Crystal	System	Method	Remark	C-H distance in the transition state (breaking bond) [Å]	Magnitude of the transition state's imaginary frequency (rigid slab) [cm-1]	Net Bader charge on the adsorbate in the transition state [e]	Zero-point correction to the forward barrier [eV]
CH₃CH₂I(ads) → CH₂CH₂I(ads) + H(ads) on Rh(111) at a F precoverage of 9.9 nm⁻²	simulation cell of 1.01 nm² in the surface plane	rev-vdW-DF2	the barrier may be too high, as the path starts above the reactants' lowest state	1.72	718	0.69	-0.14